First-principles data

Calculations on Cr1 Pd8 [I4/mmm] (spins ferromagnetic) with PBEsol+SOC yield a total magnetic moment per atom of 0.24 μ_B/atom. Calculations on Hg1 S5 Se1 Zn5 [P3m1] (-2.4% uniaxial strain along [0001]) with HSE06 yield a calculated smallest valence-to-conduction band gap at the same k-point of 2.186 eV, a median optical excitation energy of 7.292 eV, an elastic strain energy of 4.413 meV per atom and a uniaxial stress (tension positive) of -2.664 GPa. Calculations on O5 Ti1 W1 [Amm2] (-3% biaxial strain in the (010) plane, other dimensions held) with r²SCAN (remark: doubtful) yield an elastic strain energy of 43.81 meV per atom. Calculations on O8 Sc1 Ta2 V1 [P2] with r²SCAN yield a shortest O–neighbor distance in the first coordination shell of 1.889 Å and a longest O–X distance (X = first-shell neighbor) of 2.139 Å. Calculations on Co4 Nb1 Ti1 [F-43m] with MACE-MPA-0 (machine-learned potential) (remark: without LO-TO splitting) yield a top zone-centre optical mode of 345 cm-1. With PBEsol, we obtain for Mo3 Ti5 [P4/mmm] (remark: doubtful: it relaxed to a cell whose proportions differ from the given one's by over 8%) a ΔHf of -0.06 eV/atom. Calculations on As2 In2 O1 Rb2 [C2/m] with TASK yield a strong-absorption onset (α = 10 μm⁻¹) of 2.870 eV, a R at 589 nm of 20.66 %, a n at 589 nm of 2.666, an optical constant k at λ = 589 nm of 0.035, a n at 193 nm of 1.627 and an optical constant k at λ = 193 nm of 2.059. With HSE06, we obtain for In4 Mn1 Pd5 [P4/mmm] (remark: not the ground state) a total magnetic moment per atom of 0.48 μ_B/atom. Calculations on C1 Mg1 Zr3 [Pm-3m] with SCAN yield a ΔHf of -0.43 eV/atom. Calculations on C1 Cu1 N1 O1 [P21/m] (-0.75% biaxial strain in the (001) plane) with LDA (remark: doubtful) yield a hole eff. mass (directional harmonic avg.) of 1.737 m_e. With r²SCAN, we obtain for Mg2Sc3AlO8 [R-3m] a calculated energy band gap of 4.78 eV. Calculations on Ge1 La6 S2 Te3 [C2/m] (+1.2% uniaxial strain along [010]) with HSE12s+SOC yield a density of states within about 0.4 eV of the Fermi energy of 0.384 states/eV per atom.